Relaxed structures from a DFT study of the gas-phase protolysis Ir(CH3O)F5 + CH3OH → Ir(CH3O)2F4 + HF

They can include metastable forms and fragments. Learned potentials proposed many of the starting structures.

The products' complex (2 C, 5 F, 7 H, 1 Ir and 2 O atoms, quartet), relaxed in ωB97X-D3(BJ):
17
pbc="F F F"
Ir 0.128 -0.198 0.207
C 0.192 -0.126 3.074
H 1.287 -0.27 3.047
H -0.248 -0.583 3.97
H -0.007 0.959 3.039
O -0.377 -0.744 1.94
F -0.743 -1.949 -2.836
F 1.93 -0.335 0.696
F 0.11 -2.021 -0.327
F -1.665 -0.047 -0.308
F 0.106 1.603 0.741
C -0.082 1.228 -2.296
H 0.487 1.467 -3.203
H -1.05 0.759 -2.548
H -0.279 2.126 -1.684
O 0.66 0.297 -1.541
H -0.448 -2.165 -1.968

The reactants' complex (2 C, 5 F, 7 H, 1 Ir and 2 O atoms, quartet), relaxed in ωB97X-D3(BJ):
17
pbc="F F F"
Ir 0.359 0.519 -0.292
C 0.136 1.528 -2.897
H 1.216 1.372 -3.049
H -0.023 2.54 -2.489
H -0.414 1.397 -3.84
O -0.369 0.558 -1.99
F 0.246 2.383 -0.123
F -1.354 0.366 0.509
F 1.118 0.398 1.651
F 2.106 0.628 -0.961
F 0.491 -1.374 -0.323
C -0.878 -2.041 2.331
H -1.633 -1.326 1.93
H -1.308 -2.815 2.981
H -0.453 -2.445 1.382
O 0.101 -1.32 2.957
H 0.659 -0.367 2.223
